compound & space group & case & experiment & functional & remark & result \\
\hline
Sr2PdPtSn6 & Amm2 & - & - & PBEsol & - & formation energy from the elements -0.64 eV per atom \\
triclinic Be1 Se1 Te1 Zn1 & #1 & - & - & LDA & - & excess enthalpy over a mechanical mixture of R3m BeZnTe2 and R3m BeZnSe2 34.55 meV atom⁻¹ \\
tetragonal Al1 Ti3 & #139 & - & Al1 Ti3 (ε): formation enthalpy -110 kJ/mol & LDA & - & formation energy from the elements -0.27 eV per atom \\
Ca2HfZrP4 & P2/m & - & - & HSE06 & - & theoretical bandgap energy 0.00 eV \\
cubic Mo1 Nb1 Pt1 Ti1 & #216 & - & - & SevenNet-l3i5 (machine-learned potential) & - & isotropic aggregate V_P 4.947 km s⁻¹; speed of sound (shear waves, polycrystal) 1.913 km s⁻¹; θ_D from elastic constants 255.7 K \\
Zr4C3N & Cmmm & - & - & HSE06 & doubtful: it includes the strain energy of another functional's geometry & formation energy from the elements -1.27 eV per atom \\
SrCdIn & C2/m & - & - & r2SCAN & - & crystallographic density D_x 5.950 g/cm^3; mean distance to the closest neighbouring atom 3.097 angstrom; lattice parameter along the a axis 11.80 angstrom; lattice parameter b 5.028 angstrom; c 8.064 angstrom; cell angle beta (conventional cell) 132.7 deg \\
orthorhombic Al2 Rh1 Ru2 Ti1 & #65 & uniaxially strained by -1.2% along [010] & - & r2SCAN & - & lowest zone-centre optic mode frequency (negative when imaginary) 139.2 cm-1 \\
orthorhombic Al1 C4 Hf1 Zr2 & #47 & - & - & PBEsol & without LO-TO splitting & highest-frequency Γ mode without LO–TO splitting 672 cm-1 \\
tetragonal Al1 As1 & #136 & uniaxially strained by -2.4% along [110] & unstrained Al1 As1 (sphalerite, F-43m): band gap 2.23 eV (298 K) & HSE06 & - & theoretical bandgap energy 1.93 eV \\
cubic Al1 Co1 Ir1 Ti1 & #216 & at 4 GPa & - & WC & - & net spin moment 0.25 μB per atom \\
CaHgSe2 & R-3m & - & - & PBE0 & - & theoretical direct gap E_g,dir 2.240 eV \\
orthorhombic Al2 O6 Pb1 Sn1 & #38 & - & - & LAK & doubtful: it includes the strain energy of another functional's geometry & formation energy from the elements -2.35 eV per atom \\
berndtite (SnS2) & #164 & -4.5% (0001) biaxial strain & - & LDA & - & energy relative to the unstrained structure 48.07 meV atom⁻¹; average in-plane normal stress (+ tensile, − compressive) -8.428 GPa \\
triclinic Ga1 La3 O12 Sc4 & #2 & - & - & optB88-vdW & doubtful: it includes the strain energy of another functional's geometry & formation energy from the elements -3.43 eV per atom \\
Y2CuAu & Fm-3m & - & - & PBEsol & - & formation energy from the elements -0.55 eV per atom \\
HfSc2Mn3Ge3 & Amm2 & - & - & optB88-vdW & doubtful: it includes the strain energy of another functional's geometry & formation energy from the elements -0.50 eV per atom \\
tetragonal Se4 V1 Y1 & #88 & - & - & HSE06 & - & theoretical bandgap energy 0.92 eV \\
rhombohedral Ba1 Ca3 Si8 & #155 & - & - & r2SCAN & - & crystallographic density D_x 2.971 g/cm^3; mean distance to the closest neighbouring atom 2.625 angstrom; lattice parameter along the a axis 9.201 angstrom; c 11.03 angstrom; mean separation ⟨d⟩ between barium and its 8 closest neighbors 3.302 angstrom; mean separation ⟨d⟩ between calcium and its 8 closest neighbors 3.221 angstrom \\
monoclinic Ca1 K2 S4 Zr1 & #10 & - & - & PBEsol & - & cell volume per atom 24.0 Å^3/atom \\
Y4Ir2AgAuC2 & I4/mmm & - & - & vdW-DF2 & - & cell volume per atom 20.7 Å^3/atom \\
orthorhombic La2 O4 Se1 Te1 Y2 & #38 & - & - & r2SCAN & - & lattice parameter along the a axis 5.622 angstrom; lattice parameter b 5.622 angstrom; c 12.68 angstrom; crystallographic density D_x 6.018 g/cm^3; mean distance to the closest neighbouring atom 2.505 angstrom; minimum first-shell distance around Y 2.244 angstrom \\
monoclinic In1 S1 Si1 Te2 & #5 & at 1 GPa & - & r²SCAN+D3(BJ) & - & lowest zone-centre optic mode frequency (negative when imaginary) 40.44 cm-1 \\
monoclinic C4 Ca3 Co1 & #12 & - & - & r2SCAN & without LO-TO splitting & highest-frequency Γ mode without LO–TO splitting 1645 cm-1 \\